Calculated properties

optB88-vdW//rev-vdW-DF2 gives the reaction CH* → C* + H* on Si-terminated ZrSi2(021) (axes c < a < b) (remark: not checked against measurements) a ΔE_r (each adsorbed species calculated separately) of 0.06 eV.
RPBE//rev-vdW-DF2 gives the reaction Ir(EtCp)* + O* → Ir(cyclo[C(CHCH3)CHCHCHCH])* + OH* on Ir(211) (remark: this method puts whole depositions too far uphill) a ΔE_r (each adsorbed species calculated separately) of -0.44 eV.
r2SCAN+rVV10 gives the etch step *PtCl + *Cl → PtCl2(g) (the Pt is an adatom, and takes Cl from the terrace) on Pt(111) with a terrace Cl density of 5.6 per nm² (surface area of 1.07 nm² per cell) (remark: not checked against measurements; its electronic state is in doubt) a reaction energy with the products still adsorbed of -0.13 eV and an E_rxn to the adsorbed product (lowest-energy configuration found) of -0.48 eV.
optB88-vdW//r2SCAN+rVV10 gives the reaction HfCp(OMe)3 → Hf(C5H5)(OMe)2* + OMe* (HfCp(OMe)3 = (cyclopentadienyl)trimethoxohafnium) on non-crystalline HfO₂ with 6.7 surface OH groups per square nanometer (A = 1.19 nm² per cell) (remark: not checked against measurements; one patch of a glass that a learned potential made) an energy of the adsorbed products relative to the separated reactants of -2.24 eV.
r2SCAN+rVV10//rev-vdW-DF2 gives the H-transfer step from adsorbed CH₂NC(CH₃)NC to the Rh(111) surface, CH₂NC(CH₃)NC* → CHNC(CH₃)NC* + H* (remark: not checked against measurements; the slab's lower magnetic state isn't used) a ΔE_r (each adsorbed species calculated separately) of -0.35 eV.
RPBE//rev-vdW-DF2 predicts that the reaction Co(CH2CHCH2)(CO)3* → Co(CO)3* + CH2CHCH2* on Si-terminated CoSi2(111) (remark: this method puts whole depositions too far uphill; an adsorbed state has a lower form, perhaps behind a barrier) has a ΔE_r (each adsorbed species calculated separately) of -1.09 eV.
r2SCAN+rVV10 predicts that the reaction O-H* + O-Mg(C5H5)* → (O)2Mg* + CpH (later ligand exchange; following O-H* + MgCp2 → O-Mg(C5H5)* + CpH; the grafted Mg is bonded to one O and one OH of the surface) on amorphous InGaZnO4 with 6.9 OH per nm² (1.16 nm² cell) (remark: not checked against measurements; one patch of a glass that a learned potential made) has a ΔE_rxn (separated products, best site found) of 0.65 eV.
r2SCAN+rVV10 gives the reaction Mg-O + H2O → Mg-OH + H-O of one molecule with one Mg-O bond in amorphous MgAl2O4 (at one 2.27 Å bond picked for a low transition state, with the attacked Mg bonded to 5 O, and the leaving O to 2 Al and 2 Mg at angles of 86°, 89° and 127° to the bond) (remark: this method missed its lab check on reaction energies; a learned potential made the glass; other bonds change too; the search is unsure in glasses with a metal) a ΔE_rxn (vs. free molecule + empty glass, negative = favourable) of -0.52 eV.
rev-vdW-DF2//r2SCAN+rVV10 predicts that the reaction BuPO3H2 → O2P(OH)Bu* + H* (by O-H scission; BuPO3H2 = butylphosphonic acid) on wz-CoO(0001) with 5.7 bridging OH nm⁻², as a model of the native oxide on cobalt (A = 1.40 nm² per cell) (remark: not checked against measurements; this method nearly closes the oxide's gap) has an energy of the adsorbed products relative to the separated reactants, with surface annealing of -2.57 eV.
RPBE//rev-vdW-DF2 gives the reaction SiH₃CH₃* → SiH₂CH₃* + H* on Ru/Si-terminated CsCl-type RuSi(110) (remark: not checked against measurements) a ΔE_r (each adsorbed species calculated separately) of 0.04 eV.
rev-vdW-DF2 gives the formation of NH₂* and C* from CNH₂* on the Si/Ti termination of C54-TiSi₂(131) (cell axes ordered a < b < c) (remark: not checked against measurements; the surface itself rearranges) a ΔE_r (each adsorbed species calculated separately) of -0.16 eV.
RPBE//rev-vdW-DF2 gives the reaction Si(CH3)3* → Si(CH3)2* + CH3* on Mo(110) (remark: not checked against measurements) a ΔE_r (each adsorbed species calculated separately) of -0.32 eV.
RPBE//rev-vdW-DF2 predicts that COOH* → CO* + OH* on the Mo/N-terminated β-Mo₂N(001) surface (remark: not checked against measurements) has a ΔE_r (each adsorbed species calculated separately) of -0.67 eV.
r2SCAN+rVV10 predicts that the reaction O-H* + SiH(NMe2)3 → O-SiH(NMe2)2* + HNMe2 (SiH(NMe2)3 = tris(dimethylamino)silane) on methylated amorphous SiO₂ with 2.8 Si-CH₃/nm² and 1.4 OH/nm² (model of SiOCH) (A = 1.45 nm² per cell) (remark: not checked against measurements; one patch of a glass that a learned potential made; the slab may have a lower form) has a ΔE, separated reactants → separated products of -1.03 eV.
rev-vdW-DF2 predicts that the dissociation of Al(N(CH₃)₂)2(Cp)* into Al(N(CH₃)₂)(Cp)* and N(CH₃)₂* on Al/Co-terminated CoAl(110) (remark: this method puts whole depositions too far uphill; the program warned about an electronic state) has a ΔE_r (each adsorbed species calculated separately) of 0.00 eV.
optB88-vdW//rev-vdW-DF2 gives scission of surface-bound CHCHC into surface-bound CHC and CH on Ru(101̄5) (remark: not checked against measurements) a ΔE_r (each adsorbed species calculated separately) of -0.26 eV.
HSE06-D3(BJ)//r2SCAN+rVV10 predicts that the reaction C6H4N3* + H* → benzotriazole at a full inhibitor layer of benzotriazole (bound by benzotriazole + NH2* → C6H4N3* + NH3; 3.4 per nm²) on amorphous Si₃N₄ with surface densities of 4.3 NH₂ and 4.3 NH per nm² (A = 1.16 nm² per cell) (remark: r2SCAN+rVV10 missed its lab check on layers' densities and losses; its edge-sharing tetrahedra may be unusually reactive; one patch of a glass that a learned potential made; the slab has a lower form) has a ΔE_r (products adsorbed on the surface) of 3.39 eV, a reaction energy including product desorption of 3.89 eV and a byproduct desorption energy, E_des of 0.51 eV.
PBE0-D3(BJ) on r2SCAN+rVV10 geometries gives the reaction Si-O + HBr → Si-Br + H-O of one molecule with one Si-O bond in amorphous Si2N2O (at one 1.62 Å bond picked for a low transition state, with the attacked Si bonded to 2 O and 2 N, and the leaving O to 2 Si at an angle of 120° to the bond) (remark: the same calculation in r2SCAN+rVV10 missed its lab check on reaction energies; a learned potential made the glass; the attacked bond doesn't fully break) a ΔE_rxn (vs. free molecule + empty glass, negative = favourable) of 0.34 eV.
r2SCAN+rVV10//rev-vdW-DF2 predicts that cyclo[CH₂CH₂CH₂CH₂CHCH]* → cyclo[CH₂CH₂CH₂CHCHCH]* + H* on Si-terminated tetragonal MoSi₂(112) (remark: not checked against measurements) has a ΔE_r (each adsorbed species calculated separately) of -0.15 eV.
HSE06-D3(BJ)//r2SCAN+rVV10 with a ωB97M-V cluster correction gives the etch step (*Si)SiH2(OH) + H(g) → *Si• + SiH3(OH)(g) (H• breaking the last Si-Si back bond) on H-Si(111) surface with each top Si atom singly terminated (simulation cell of 1.15 nm²) (remark: not checked against measurements) an E(separated products) − E(separated reactants) of -0.91 eV.
r2SCAN+rVV10 predicts that the reaction CoCp2 → Co(C5H5)* + C5H5* (CoCp2 = bis(cyclopentadienyl)cobalt) at a full inhibitor layer of bis(dimethylamino)dimethylsilane (bound by SiMe2(NMe2)2 → SiC6H17N2* + ½ H2; 0.7 per nm²) on clean (0001) surface of cobalt (A = 1.47 nm² per cell) (remark: not checked against measurements; the inhibitors move aside, over an unknown barrier) has an energy of the adsorbed products relative to the separated reactants of -2.48 eV.
RPBE//r2SCAN+rVV10 predicts that the reaction O-H* + O-GaEt2* → (O)2GaEt* + C2H6 (later ligand exchange; following O-H* + GaEt3 → O-GaEt2* + C2H6; the grafted Ga is bonded to one O and one OH of the surface) on (0001)-oriented α-Al₂O₃ with a hydroxylated surface, 15.3 bridge-bonded OH per nm² (A = 1.37 nm² per surface cell) (remark: not checked against measurements) has a reaction energy including product desorption of -1.05 eV, a ΔE_rxn (separated products, best site found) of -1.33 eV, a ΔE_r to the adsorbed product state, prior to desorption of -0.87 eV and an E_des (product) of -0.18 eV.
rev-vdW-DF2 on r2SCAN+rVV10 geometries gives the reaction Si-O + HF → Si-F + H-O of one molecule with one Si-O bond in phosphosilicate glass with one P to eight Si (modelled as Si32P4O74) (at one 1.63 Å bond picked for a low transition state, with the attacked Si bonded to 4 O, and the leaving O to 2 Si at an angle of 127° to the bond) (remark: the same calculation in r2SCAN+rVV10 missed its lab check on reaction energies; the glass is a bond-switching model) a ΔE_rxn (vs. free molecule + empty glass, negative = favourable) of -0.30 eV.
r2SCAN+rVV10//rev-vdW-DF2 predicts that the O-transfer step from adsorbed HCOOH to the Ni(111) surface, HCOOH* → CHOH* + O* (remark: not checked against measurements) has a ΔE_r (each adsorbed species calculated separately) of 0.02 eV.